Computed values

BiAlO3 in R3c, on the lattice of BiFeO3 / r2SCAN+rVV10 / harmonic mean of the directional hole effective masses: 1.485 mₑ
In2Ga2SSe3 in Pm, -1.2% biaxial strain in the (001) plane / r2SCAN+D3(BJ) / harmonic mean of the directional hole effective masses: 0.337 mₑ / strain energy Es: 2.578 meV atom⁻¹ / ⟨σ∥⟩ (tension positive): -1.280 GPa
LuTaSe4 in P2/c, +5.4% shear strain between [001] and [010] / DFT (r2SCAN) / harmonic mean of the directional hole effective masses: 0.379 mₑ / strain energy Es: 5.441 meV atom⁻¹ / shear stress: 1.302 GPa
C2H4O2SSe in Pc / rVV10 / harmonic mean of the directional hole effective masses: 1.551 mₑ
LaSn2BiO6 in R-3, +1.5% uniaxial strain along [11-20], other dimensions held / DFT-PBEsol (remark: doubtful) / harmonic mean of the directional hole effective masses: 1.727 mₑ
RbPbRhF6 in F-43m, at 6 GPa / OFR2 (remark: doubtful) / harmonic mean of the directional hole effective masses: 4.505 mₑ
ZrTeHI in R3m / rev-vdW-DF2 / harmonic mean of the directional hole effective masses: 0.638 mₑ / Hill shear modulus: 21.21 GPa / E_Hill: 53.14 GPa / elastic stiffness coefficient c11: 119.9 GPa / elastic stiffness coefficient c12: 31.36 GPa
KCu2PO4 in I-42m / DFT (r2SCAN) / harmonic mean of the directional hole effective masses: 1.871 mₑ
CClN in I4mm, at 4.5 GPa / r2SCAN+D3(BJ) / harmonic mean of the directional hole effective masses: 1.119 mₑ
Zn3InAlSe6 in R3, -1.5% biaxial strain in the (0001) plane / MVS / harmonic mean of the directional hole effective masses: 0.685 mₑ
In3Sc2N5 in C2/m, +1% uniaxial strain along [001] / AK13 / harmonic mean of the directional hole effective masses: 0.528 mₑ
Sn2S3Se in P-1, -3.6% biaxial strain in the (001) plane / rev-vdW-DF2 (remark: doubtful: the gap is so narrow that the bands may be inverted) / harmonic mean of the directional hole effective masses: 0.589 mₑ
NaSrHfNbO6 in F-43m / LAK (remark: doubtful) / harmonic mean of the directional hole effective masses: 1.520 mₑ
C20H16Br2 in P-1 / rVV10 (remark: doubtful) / harmonic mean of the directional hole effective masses: 3.878 mₑ
ZnAl3AsSe4 in P1 / TASK (remark: doubtful) / harmonic mean of the directional hole effective masses: 0.540 mₑ
CdAl4SbAs3Se in Pm, +2.25% biaxial strain in the (100) plane, other dimensions held / DFT-PBEsol / harmonic mean of the directional hole effective masses: 0.252 mₑ / strain energy Es: 11.39 meV atom⁻¹ / ⟨σ∥⟩ (tension positive): 3.155 GPa
Hg2InAlCl4 in Cm / DFT (r2SCAN) / harmonic mean of the directional hole effective masses: 0.236 mₑ / Hill shear modulus: 2.51 GPa / E_Hill: 6.91 GPa / polycrystalline Poisson's ratio ν (Hill average): 0.379 / longitudinal sound velocity vl (polycrystalline): 1.689 km/s
Ba3Mg2Cu2As4 in P-3m1 / DFT (r2SCAN) / harmonic mean of the directional hole effective masses: 0.169 mₑ / median optical excitation energy: 3.527 eV
GeH3BrClF in Pnma / rVV10 / harmonic mean of the directional hole effective masses: 2.367 mₑ
Rb3Cl2Br in P-3m1, on the lattice of K3Cl2Br / DFT-PBEsol (remark: doubtful) / harmonic mean of the directional hole effective masses: 1.896 mₑ
Rb5LiSbAs in R3m / DFT-PBEsol / harmonic mean of the directional hole effective masses: 1.190 mₑ
LuScRh2Te2 in P-4m2 / DFT (r2SCAN) / harmonic mean of the directional hole effective masses: 0.141 mₑ
InSbF6 in C2/m, +3% uniaxial strain along [100] / DFT (r2SCAN) (remark: doubtful) / harmonic mean of the directional hole effective masses: 1.265 mₑ
Pb2Al2O5 in Immm / DFT (r2SCAN) / harmonic mean of the directional hole effective masses: 1.877 mₑ